DFT results

1. a-InGaZnO4 cooled at a rate of 3 × 10¹² K/s, Zn atom (with a share of the trapped electrons; neighbours O at 2.06 and 2.08 Å; nearest metal Zn at 2.53 Å; 1.34 Å from the defect) at an O vacancy holding one H (charge -1; as H on metal; the missing O was bonded to 2 Ga and 2 Zn; nearest metals Zn at 1.3 Å, Zn at 1.6 Å, Ga at 2.3 Å, In at 2.8 Å and Ga at 3.2 Å): r2SCAN ΔSCF (remark: not checked against measurements; a learned potential made the glass; it may ionize in a larger cell; metals trap two of the electrons, and in HSE06 such forms are almost never as stable as charge +1; without the cell's charged background, about 0.2 eV higher per unit of positive charge) core-electron binding energy shift ΔCEBE of Zn 2p from the Zn mean in the defect-free film 0.01 eV